First-principles data

formula & case & functional & remark & mean length of the bonds involved in the stretch [Å] \\
\hline
α-cristobalite SiO2(101) with 4.9 single silanols per nm² & band of the O-H stretch of OH bonded to Hf and Si (one mode per cell) at the reacting site after the step O-H* + Hf(NEtMe)4 → O-Hf(NEtMe)3* + HNEtMe, 1.6 nm² cell & rev-vdW-DF2 & the product may have lower forms & 0.977 \\
clean, 2×1-reconstructed (001) face of silicon & band of the O-H stretch of OH bonded to Si (one mode per cell) at the reacting site after the step H2O(g) → OH* + H* (at the two atoms of one dimer (bare Si and bare Si)), 2.4 nm² cell & rev-vdW-DF2 & the product may have lower forms & 0.973 \\